compound & space group & system & functional & result \\
\hline
Cd2MgO3 (cadmium magnesium oxide) & Cmc2_1 & - & HSE06 & calculated E_gap 2.3 eV \\
Na2UO4 & Pbam & (100) surface, 8.5 Å film & HSE06 & calculated Eg (direct) 3.589 eV \\
Na2MnH6 (sodium manganese hydride) & Fm-3m & - & LDA (VWN) & direction-averaged hole mass mh (harmonic mean) 0.948 m_e; largest local magnetic moment (spin contribution) 2.842 μ_B \\
Ca2Pd3Bi & R-3m & - & mBEEF & mean density of states in a window of roughly ±0.4 eV centred on EF 0.439 states/eV per atom \\